First-principles data

| Compound | Symmetry | System | Theory | Remark | Result |
|---|---|---|---|---|---|
| the 180° domain wall on (31-40) in wurtzite AgI | - | an IDB* with a kink every 3½ cells, whose step moves those kinks | LDA on r2SCAN+rVV10 geometries | not checked against measurements; a lower form on the path isn't counted | domain wall energy per unit area 6 mJ/m²; E_a for one-step motion of the whole domain wall, per unit area 26.5 mJ/m² |
| a-SiO2 with 4.1 surface OH sites per nm² | - | etch step (*O)Si(OH)3 + H2O(g) → *OH + Si(OH)4(g) (H2O breaking the last Si-O back bond, with a neighbouring group of the surface as the proton's relay; once the site has reacted with 2 H2O), Si site, reactant r(Si-O) = 1.62, 1.63, 1.63, 1.63 Å, rupture of the 1.63 Å bond, A_cell = 1.45 nm² | r2SCAN+rVV10 | one patch of a glass that a learned potential made; one site of one small amorphous model; the surface is metastable, as it has a lower form | vibrational zero-point correction to ΔE‡ with respect to the pre-reaction adsorption complex -0.08 eV; ΔE_ZPE of the transition state vs. separated reactants 0.03 eV; ZPE correction to the reactant adsorption energy 0.11 eV; ZPE correction to the reaction energy (separated reactants → separated products) 0.00 eV |
| zinc- and titanium-codoped wurtzite AlN, with 25% and 25% of cation sites occupied, respectively | - | zero external stress, random alloy modelled by one Al24Zn12Ti12N48 SQS | r2SCAN+rVV10 | - | effective coordination number of nitrogen 3.8; d_mean(N), bond length 1.923 Å |
| diamond cubic Si | Fd-3m | Re interstitial defect, total spin moment of 0 μB in the +1 charge state and 1 μB in the 0 charge state | r2SCAN | such values missed their lab check | energy released on relaxing charge state +1 from the equilibrium geometry of charge state 0 to its own 0.02 eV; Huang–Rhys factor in charge state +1, starting from the geometry of charge state 0 0.71; energy of the effective phonon mode at charge +1, 1D configuration coordinate for the +1/0 transition 29 meV; energy released on relaxing charge state 0 from the equilibrium geometry of charge state +1 to its own 0.02 eV; Huang–Rhys factor in charge state 0, starting from the geometry of charge state +1 0.69; energy of the effective phonon mode at charge 0, 1D configuration coordinate for the +1/0 transition 29 meV |
| clean monoclinic HfO2(-111) surface after O-to-S exchange at 10.7 sites per nm² | - | reaction O(surface) + H2S(g) → S(surface) + H2O(g), 1.31 nm² surface cell | (RPA+rSE)@PBEsol//r2SCAN+rVV10 | not checked against measurements; a rebuilt layer, which a real surface needn't reach; rSE may overbind here | ΔE_r averaged over coverage from 0 to this value 0.67 eV |
| Si dangling bond (backed by one Ge, one O and one Si) near the interface of HfO2/SiO2 on Si0.75Ge0.25(001) strained to Si | - | 0.6 Å into the Si0.75Ge0.25 from interface 1, the upper (001) face of Si0.75Ge0.25 against SiO2, total charge -1, reaction: Si-H + H in a bond of the channel → bare Si + H2 | HISS | one path at one site in one model; the bonds that change differ from those named; an end point may not be fully relaxed; more than one step, with one saddle converged; the same calculation in HSE06 missed its lab check | forward energy barrier 0.22 eV; reverse reaction barrier 1.25 eV |
| clean (0001) surface of ruthenium | - | reaction RuO4 → RuO3* + O* at a full inhibitor layer of benzenethiol (bound by PhSH → C6H5* + S* + ½ H2; 1.9 per nm²), cell footprint 1.57 nm², gas pressure set to 10 Pa | transition-state theory on optB88-vdW//r2SCAN+rVV10 | not checked against measurements; other bonds change too; with estimated vibrations | log10(r_net / s⁻¹) per site at 150 °C, competing reactions neglected 4.3; log10(r_net / s⁻¹) per site at 250 °C, competing reactions neglected 4.3; log10(r_net / s⁻¹) per site at 350 °C, competing reactions neglected 4.2 |
| gas-phase dissociation GeCl2(NCMe)⁻ (in loosely held pieces) → GeCl(NCMe) + Cl⁻ | - | NCMe: acetonitrile | ωB97M-V//ωB97X-D3(BJ) | not checked against measurements | D(0 K) 1.96 eV |
| ZnInGaO4 | R3m | Zr on Ga's site, in the growth that favours it most, with chemical potentials relative to the elements of -5.1 eV for Zr and -0.8 eV for Ga | r2SCAN with HSE06 band edges + a hydrogenic model with r2SCAN's band mass | not checked against measurements | formation energy at the VBM for charge state 0 1.15 eV |
| wurtzite-type AlN with charge-balanced vacancy concentrations of 2.08% on the cation sublattice and 2.08% on the N sublattice | - | σ = 0, Al47N47 cell, uniform +P → layered hexagonal → −P switching | r2SCAN+rVV10 | this method missed its lab check; real films switch at far lower fields | intrinsic coercive field from max. dE/dP along the path, forward switching 27.9 MV/cm; theoretical intrinsic coercivity from the steepest slope of the polarization-reversal path, backward 27.9 MV/cm |
| hydroxylated α-Al2O3(0001), with 15.3 bridging OH per nm² | - | reaction O-H* + W(NtBu)2(NMe2)2 → O-W(NtBu)2(NMe2)* + HNMe2 (first ligand exchange), 1.37 nm² cell | RPBE//r2SCAN+rVV10 | not checked against measurements; other bonds change too | E(separated products) − E(separated reactants) 0.36 eV; pre-desorption reaction energy, from separated reactants to adsorbed products 2.01 eV |
| pristine (111) facet of Cu | - | ordered monolayer of the phosphonic acid C2H7O3P (R-PO(OH)2 → RPO3H* + ½ H2, R = ethyl), 5.21 molecules/nm², 2 per cell | r2SCAN+rVV10 on rev-vdW-DF2 geometries | this kind of calculation missed its lab check; such changes were mostly too negative | ΔWF upon coating -1.28 eV |
| polar orthorhombic (Pca21) HfO2 with Zr on 75% of the cation sites, with the dopants filling adjacent cation planes in turn, normal to the polar phase's b axis | - | stress-free, Zr24Hf8O64 cell | r2SCAN+rVV10 | - | volume per cation 33.69 Å³; mean polar displacement of the anions from their fluorite sites 0.288 Å |
| sublimation of solid BiI3 to gaseous BiI3 | - | layered crystal, R-3, 2 formula units in the primitive cell | PBE0-D4//rev-vdW-DF2 | the same calculation in rev-vdW-DF2 missed its lab check on differences between like compounds | magnitude of the static lattice energy (vibrations neglected) 166.9 kJ mol⁻¹; heat of sublimation at 298 K 162.0 kJ mol⁻¹; DFT-D4 dispersion term in the electronic sublimation energy 106.0 kJ mol⁻¹ |
| Σ3 (441)/(225) ATGB with a [1-10] tilt axis in bcc-Ta | - | - | PBEsol | the same calculation in r2SCAN missed its lab check; a lower structure may exist; may depend on the cell's size | GBE (grain boundary energy) 1.280 J/m2 |
| Cl at the asymmetric 52.2° grain boundary (3 -4 0)/(2 -11 10) (Σ75) in bcc Mo | - | lowest arrangement found, 1.34 solute atoms per nm² | RPBE | not checked against measurements; the solute changed the boundary's structure; a lower structure may exist | per-solute average segregation energy vs. the ground-state site in bulk Mo, negative if bound -2.66 eV |
| Pca2₁ HfO2 with Y on 6.25% and Ta on 6.25% of the cation sites | - | fully relaxed, one Hf28Y2Ta2O64 special quasirandom structure (SQS), single-domain, x_1 along the long axis and x_3 along P, with P referenced to fluorite | r2SCAN+rVV10 | not checked against measurements | piezoelectric coefficient d33 -2.2 pm/V; piezoelectric coefficient d31 -2.8 pm/V; piezoelectric coefficient d32 -1.8 pm/V; piezoelectric coefficient d15 -2.3 pm/V; piezoelectric coefficient d24 7.0 pm/V; substrate-clamped piezoelectric response d33,f along c -3.65 pm/V |
| SiC | P63mc | Ti substituting for Si at the C-core basal-plane 90° Shockley partial, 4H polytype, Burgers vector 1/3⟨1-100⟩, line along ⟨11-20⟩, glide plane (0001), core structure: glide set, with the double-period reconstruction, one defect per 12.3 Å of line | dielectric-dependent r2SCAN hybrid on r2SCAN geometries | the same calculation in r2SCAN missed its lab check in Si | segregation energy to the dislocation for charge state 0, sign chosen so that positive means attraction 0.75 eV |
| RhCl2 on Cl-precovered Rh(211) (3.7 Cl/nm²) | - | surface cell area 1.07 nm² | rev-vdW-DF2 | - | Bader net charge Q_ads -0.43 e; work function change upon adsorption, ΔΦ 0.02 eV; highest adsorbate normal-mode frequency (harmonic approximation) 284 1/cm |
| dissociative electron attachment to gas-phase AlOBr yielding AlBr⁻ + O | - | - | CCSD(T)//ωB97X-D3(BJ) | not checked against measurements | reaction threshold energy from thermochemistry at 0 K 4.10 eV |
| the gas-phase dissociative ionization e⁻ + acnac → CH3NCCHC(O)CH3⁺ + CH3 + 2 e⁻ | - | parent molecule: the neutral radical of the 4-methylamino-3-penten-2-onato ligand | B2GP-PLYP-D3(BJ)//ωB97X-D3(BJ) | not checked against measurements | reaction threshold energy from thermochemistry at 0 K 9.47 eV |
| silicon substituted for hafnium at the head-to-tail 90° domain wall on the (011) plane of Hf0.5Zr0.5O2 (space group Pca2_1) | - | a twin that exchanges b and c, by the operation (a,c,b), cations ordered in planes that alternate along a, charge 0, defect at (0, 0, 0) of the non-polar parent's cell, one defect per 75 Å² of wall | r2SCAN on r2SCAN+rVV10 geometries | not checked against measurements | magnitude of the defect energy difference between the two domains 0.001 eV |
| clean bixbyite Y2O3(111) surface | - | O atom (in ClMoO2; bonded to Mo, and to Y of the surface) of reacted MoO2Cl2 (split into ClMoO2 (on O and Y) and Cl (on Y)), at a coverage of 0.52/nm² | r2SCAN ΔSCF on r2SCAN+rVV10 geometries | its lab check passed, but had no case like this; other products may be lower | O 1s CLS in the initial-state approximation, relative to the substrate peak 1.28 eV |
| gaseous CrF2 | - | name: chromium difluoride | ωB97M-V//ωB97X-D3(BJ) | - | Cr 4s character of the added electron's orbital in the geometry-optimised anion 59 %; Cr 3d character of the added electron's orbital in the geometry-optimised anion 40 %; RMS radius of the excess-electron orbital in the relaxed anion 1.8 Å |
| SiH3 adsorbed on bare cubic TaN(100), distorted | - | coverage 0.65 per nm², reacted: split into SiH (on N and Ta) and 2 × H (on Ta), 2 Si-H bonds opened | rev-vdW-DF2 | the same calculation in r2SCAN+rVV10 missed its lab check; the thin slab distorts; the surface is metastable, as it has a lower form; other products may be lower | adsorption energy of the reacted state relative to the gas-phase molecule (negative if exothermic) -2.98 eV |
| amorphous Si3N4 film surface with NH2 and NH site densities of 4.3 and 4.3 nm⁻², respectively | - | reaction Mo(CO)6 → Mo(CO)5* + CO at a full inhibitor layer of butylamine (bound by BuNH2 → C4H11N*; 1.7 per nm²), cell footprint 1.16 nm², gas pressure set to 10 Pa | transition-state theory on r2SCAN+rVV10 | not checked against measurements; its edge-sharing tetrahedra may be unusually reactive; one patch of a glass that a learned potential made; the reference layer relaxed to a lower form; the slab has a lower form; with estimated vibrations | decadic logarithm of the rate constant for release of the gaseous product from the surface in s⁻¹ at 250 °C 12.9; log10 of the probability of reaction per gas-surface collision at 250 °C -9.4 |
| polar orthorhombic (Pca21) HfO2 with Y on 12.5% of the cation sites and F on 6.25% of the anion sites | - | stress-free, one quasi-random Hf28Y4O60F4 cell, single domain, axis 1 the long one and 3 along the polarization as counted from fluorite | r2SCAN+rVV10 | not checked against measurements | piezoelectric coefficient d33 -2.0 pm/V; piezoelectric coefficient d31 -1.5 pm/V; piezoelectric coefficient d32 -1.8 pm/V; piezoelectric coefficient d15 -1.5 pm/V; piezoelectric coefficient d24 6.9 pm/V; substrate-clamped piezoelectric response d33,f along c -3.05 pm/V |
| TiN(111), with a full layer of F in the places of the next N | - | (dimethylamino)trimethylsilane adsorbed, 0.93 nm² cell | RPBE//r2SCAN+rVV10 | not checked against measurements | adsorption energy for molecular (undissociated) adsorption, negative if favorable 0.34 eV |
| gaseous GeMe(vinyl) | - | name: methyl(vinyl)germanium | ωB97X-D3(BJ) | - | Ge Hirshfeld charge 0.26 e; total Hirshfeld charge of the methyl group -0.13 e; sum of Hirshfeld atomic charges over the vinyl group -0.13 e |
| the gas-phase dissociative ionization e⁻ + CoCp(CO)(N2) → Co(CO)(N2) + Cp⁺ + 2 e⁻ | - | - | PBE0-D3(BJ)//ωB97X-D3(BJ) | not checked against measurements; a ground state's spin is unsure | reaction threshold energy from thermochemistry at 0 K 11.18 eV |
| clean MgO(100) | - | Si atom (bonded to N and 3 C) of intact adsorbed SiMe3(NMe2), at a coverage of 0.71/nm² | PBEsol ΔSCF on r2SCAN+rVV10 geometries | not checked against measurements | Si 2p3/2 core-level shift relative to Si bonded to N and 3 C in gas-phase SiMe3(NMe2) -0.17 eV |
| Ir substituting for one Ti atom at a depth of 1.0 Å in Si-terminated C54 TiSi2(111) | - | axes chosen so that a < b < c | rev-vdW-DF2 | this method missed its lab check on pure metals; the clean surface is partly reconstructed | E_sub (Ir replacing Ti, solid Ir and Ti as references) -0.04 eV; energy of segregation from the corresponding site 4.7 Å deep to this site (negative if favorable) -1.06 eV |